DFT results

formula; symmetry; system; theory; remark; result
hexagonal Ca2PdAuAs2(0001) slab; No. 187; top layer half a layer of Ca, then AuAs; r2SCAN meta-GGA; -; work function 1.8 eV
monoclinic Ba3Mg2As4(100) slab; No. 12; top layer half a layer of Ba, then Mg; r2SCAN+rVV10; -; work function 2.8 eV
HfO2; -; vacancy-mediated oxygen self-diffusion, monoclinic, 2+ charge state; RPA+ on HSE06's orbitals; not checked against measurements; migration barrier (one hop, over the second shortest distance, 2.57 Å) 0.38 eV
TcCl3; R-3m; -; r2SCAN+rVV10; -; energy of formation -1.0 eV/atom
monoclinic GaPoBr; No. 14; gallium vacancy; r2SCAN+rVV10 with HSE06 band edges; -; "transition level above valence band (-1/-2) 1.51 eV; transition level below conduction band (-1/-2) 0.69 eV; transition level above valence band (-2/-3) 1.86 eV; transition level below conduction band (-2/-3) 0.34 eV"
orthorhombic In4Te3(120) slab; No. 58; top layer half a layer of Te, then In; r2SCAN+rVV10; -; tensile surface stress averaged over directions 0.8 N/m
tetragonal Mn2CoAl3(100) slab; No. 123; top layer half a layer of Al, then Mn2Co; r2SCAN meta-GGA; -; moment within spheres of topmost atoms (Co) 1.09 μB
monoclinic Cu2HgSiTe3Se; No. 8; fluorine-on-tellurium substitution, site 2a at 0.64 0 0.21, in the growth that favours it most; r2SCAN+rVV10 with HSE06 band edges; further charges may be stable; formation energy with Fermi level in mid gap 1.50 eV
ScHf3C2S2; P3m1; neutral Sc vacancy, Sc-rich; r2SCAN meta-GGA; -; "unrelaxed formation energy 5.08 eV; change of net moment 0.0 μB"
cubic BAs; No. 216; oxygen hopping between interstitial positions, zinc-blende, neutral charge state; HSE06 hybrid DFT; -; migration barrier (in all three dimensions) 2.33 eV
orthorhombic Dy2OS2; No. 62; oxygen self-interstitial; HSE06 hybrid DFT; "further charges may be stable; 4f levels left out"; "transition level above valence band (0/-2) 2.19 eV; transition level below conduction band (0/-2) 0.94 eV"
SrSiO3; P-1; Er on Sr's site, site 2i at 0.08 0.41 0.34; r2SCAN with HSE06 band edges; 4f levels left out; "transition level above valence band (+1/0) 6.09 eV; transition level below conduction band (+1/0) 0.10 eV"
cubic Ti2Rh6B(110) slab; No. 225; top layer 2 Rh, then Ti2Rh2B; r2SCAN meta-GGA; -; surface energy 2.6 J/m2
benitoite-type BaSi4O9; -; nitrogen-on-oxygen substitution, site 6k at 0.4 0.26 0.25, in the growth that favours it most; r2SCAN with HSE06 band edges; -; "formation energy with Fermi level at valence band top (charge +1) 2.14 eV; formation energy with Fermi level at valence band top (charge 0) 2.45 eV; formation energy with Fermi level at valence band top (charge -1) 4.56 eV"
Zr0.5Sc0.5B12; Fm-3m; random alloy; r2SCAN meta-GGA; -; volume 8 Å³/atom
orthorhombic MgCoBO4; No. 62; praseodymium-on-magnesium substitution, in the growth that favours it most; r2SCAN with HSE06 band edges; -; "formation energy with Fermi level at valence band top (charge +1) 0.60 eV; formation energy with Fermi level at valence band top (charge 0) 3.87 eV"
hexagonal YMgAg; No. 189; aluminum dissolved at low concentration; r2SCAN meta-GGA; "it replaces Ag; with a chemical potential of -0.63 eV for the replaced atom"; heat of solution from its element -0.91 eV
orthorhombic Sr3Al2Sn2(001) slab; No. 71; top layer Sr, then Sn; r2SCAN meta-GGA; -; outer atoms move out from slab middle (Sr) -0.06 Å
HgCd4S5; R3m; (11-20) surface, ending in HgCd4S5 over HgCd4S5, from the bulk band edges; r2SCAN+rVV10; -; electron affinity 5.2 eV
Pt2Mo-type MoNi2; Immm; (110) surface, ending in MoNi2 over MoNi2; r2SCAN meta-GGA; -; surface energy 2.5 J/m2
orthorhombic FeAlF5(011) slab; No. 71; top layer F, then Fe, from the bulk band edges; HSE06 hybrid DFT; -; ionization energy 5.9 eV
rhombohedral Sr6YAl(BO3)6; No. 148; boron vacancy; HSE06 hybrid DFT; further charges may be stable; "transition level above valence band (+2/+1) 0.86 eV; transition level below conduction band (+2/+1) 5.96 eV; transition level above valence band (+1/0) 2.28 eV; transition level below conduction band (+1/0) 4.54 eV; transition level above valence band (0/-1) 2.43 eV; transition level below conduction band (0/-1) 4.39 eV"
orthorhombic Mg2AsN3; No. 36; arsenic on the nitrogen site, site 8b at 0.15 0.19 0.41; DD-RSH-CAM; further charges may be stable; "transition level above valence band (0/-2) 4.49 eV; transition level below conduction band (0/-2) 0.46 eV"
orthorhombic CaCTeO5; No. 61; neutral calcium vacancy, Ca-rich; r2SCAN meta-GGA; -; defect formation energy 11.3 eV
Cu2Ga2Te3S; C2; Cu vacancy; HSE06 hybrid DFT; -; "transition level above valence band (0/-1) 0.04 eV; transition level below conduction band (0/-1) 1.44 eV"
ZnS; -; bromine hopping between interstitial positions, zinc-blende, 1- charge state; r2SCAN meta-GGA; this method missed its lab check; migration barrier (in all three dimensions) 0.39 eV
Ca3As2; P-3m1; (10-11) surface, ending in Ca over As, from the bulk band edges; HSE06 hybrid DFT; -; ionization energy 3.1 eV
bixbyite In2O3; -; magnesium-on-indium substitution paired with a nitrogen-on-oxygen substitution; HSE06 hybrid DFT; the host may rearrange around Mg_In–N_O(+4); net spin moment (charge +4) 0 μB
tetragonal Sr2InTaO6; No. 87; titanium-on-tantalum substitution; r2SCAN with HSE06 band edges; "further charges may be stable; The perfect crystal gains by a distortion that a defect or a carrier set off in another calculation, so it is probably unstable at 0 K, and these numbers are for the undistorted form"; "unpaired electrons (charge +1) 0.00; unpaired electrons (charge 0) 1; unpaired electrons (charge -1) 0.00; unpaired electrons (charge -2) 1"
4H-SiC; -; oxygen-on-carbon substitution paired with the carbon vacancy; HSE06 hybrid DFT; -; "binding energy (positive if they attract) (Fermi level at the valence band's top) -1.59 eV; binding energy (positive if they attract) (Fermi level at mid-gap) 1.28 eV; binding energy (positive if they attract) (Fermi level at the conduction band's bottom) 2.04 eV; binding energy (positive if they attract) (between neutral defects) 2.74 eV"
orthorhombic CoAsS(010) slab; No. 31; top layer S, then Co; r2SCAN meta-GGA; -; tensile surface stress averaged over directions -0.4 N/m
orthorhombic Bi3AsS6(130) slab; No. 36; top layer 2 S, then Bi; r2SCAN+rVV10; -; tensile surface stress averaged over directions -0.3 N/m